Computed values

formula	space group	theory	ωp [eV]	root mean square (RMS) electron velocity on the Fermi surface [×10⁵ m/s]	ρ·λ [×10⁻¹⁶ Ω m²]	plasma frequency along the direction where it is lowest [eV]	max. plasma freq. [eV]	resistivity × MFP along the best axis [×10⁻¹⁶ Ω m²]
anti-CdI2-type silver subfluoride	-	DFT-r2SCAN	4.78	10.8	23.5	2.27	5.63	17.0
YScC	C2/m, no. 12	r²SCAN+rVV10	2.29	2.98	28.7	1.39	2.75	19.9
AuAsTe4	C2/m, no. 12	r²SCAN+rVV10	7.50	11.2	10.3	6.75	8.21	8.72
Ba3Ca4Ag4	Immm, no. 71	DFT-r2SCAN	2.64	3.34	25.8	2.48	2.91	21.3
Nb13Au3	Pmmm	DFT-r2SCAN	2.39	2.03	19.5	2.19	2.65	17.0
PtAu8Zn2	C2/m, no. 12	DFT-r2SCAN	7.21	10.6	10.4	6.92	7.46	9.94
CrPd6Cu5	Cmmm, no. 65	DFT-r2SCAN	2.95	3.27	22.7	2.85	3.12	20.6
Sc4AgAu3	R-3m, no. 166	DFT-r2SCAN	4.70	5.16	11.9	4.49	4.80	11.5